Formula, Symmetry, Method, Result
ordered Zr0.5Ti0.5Te2, C2/m, r2SCAN+rVV10, E_exf per unit area 21.9 meV/Å²; per-atom exfoliation energy 96 meV/atom; interlayer binding energy for an energetically more favourable stacking 22.1 meV/Å²; N(EF) of the monolayer 0.35 per eV per atom; monolayer work function 4.98 eV
CrRhTe4, P2/m, r2SCAN+rVV10, E_exf per unit area 29.4 meV/Å²; per-atom exfoliation energy 128 meV/atom; E_exf (unrelaxed layer) 42.4 meV/Å²; N(EF) of the monolayer 0.40 per eV per atom; monolayer work function 5.26 eV
LiWCl6, P1, r2SCAN+U+rVV10, E_exf per unit area 12.4 meV/Å²; per-atom exfoliation energy 51 meV/atom; ionization potential of the 2D sheet 7.12 eV
PtTiF6, C2/m, r2SCAN+rVV10, E_exf per unit area 17.0 meV/Å²; per-atom exfoliation energy 55 meV/atom; ionization potential of the 2D sheet 7.96 eV; depth of the monolayer conduction band minimum below the vacuum level 5.97 eV
Ag2MgP2S6, C2/c, r2SCAN+rVV10, E_exf per unit area 19.7 meV/Å²; per-atom exfoliation energy 62 meV/atom; ionization potential of the 2D sheet 6.40 eV; depth of the monolayer conduction band minimum below the vacuum level 3.37 eV
InSbTe3, P21/m, r2SCAN+rVV10, E_exf per unit area 19.0 meV/Å²; per-atom exfoliation energy 59 meV/atom; ionization potential of the 2D sheet 5.12 eV
Pb6LaO7Br, Cmcm, r2SCAN+rVV10, E_exf per unit area 22.0 meV/Å²; per-atom exfoliation energy 57 meV/atom; ionization potential of the 2D sheet 4.58 eV
Zn2InF8, P-1, r2SCAN+rVV10, E_exf per unit area 18.1 meV/Å²; per-atom exfoliation energy 53 meV/atom; ionization potential of the 2D sheet 9.71 eV; depth of the monolayer conduction band minimum below the vacuum level 9.53 eV